Simulation summary

| Compound | System | Functional | Remark | Result |
|---|---|---|---|---|
| In-Ga-O in the amorphous phase (In:Ga at. ratio 2:1) | In atom (bonded to 6 O; 3.81 Å from the defect) at an O vacancy (charge 0; the missing O was bonded to 2 In and 1 Ga; nearest metals Ga at 1.6 Å, In at 1.9 Å, In at 2.6 Å, Ga at 3.1 Å and In at 3.6 Å) | HSE06 on r2SCAN geometries | such values missed their lab check, which had only other elements; a learned potential made the glass; the sign means little, as η is near 1 | C_Q (e²qQ/h) of ¹¹⁵In 255 MHz |
| diffusion of H toward the bulk at the Al-terminated θ-CuAl$_{2}$(001) surface | 1.4 H/nm², most stable surface site → most stable subsurface site within the top 2.15 Å, no tunneling correction | rev-vdW-DF2 + harmonic transition-state theory | not checked against measurements | log10 of the rate coefficient in 1/s at 200 °C 4.2; log10 of the rate coefficient in 1/s at 300 °C 5.7; log10 of the rate coefficient in 1/s at 400 °C 6.8 |
| non-crystalline In–Ga–Zn oxide with [In]:[Ga]:[Zn] = 4:1:1 | O atom (bonded to 2 In and 2 Ga at 1.83 to 2.45 Å), defect-free, melt-quenched sample 6 | LAK on r2SCAN geometries | such values missed their lab check; a learned potential made the glass | ¹⁷O quadrupolar coupling constant C_Q -3.37 MHz |
| 6-layer WS$_{2}$ stacked AbA BcB AbA CaC BcB CaC from bottom to top | atomic planes listed from the bottom, A/B/C for anions and a/b/c for cations | r2SCAN+rVV10 | not checked against measurements | fraction of the CBM probability density in layer 5 from the bottom 41 %; fraction of the CBM probability density in layer 6 from the bottom 13 % |